Simulation summary

compound & space group & system & method & remark & surface energy [J/m2] \\
\hline
LaYAsSb & R3m & (11-20) surface, 8.6 Å film & r²SCAN+SOC & doubtful: it includes the strain energy of another functional's geometry & 1.11 \\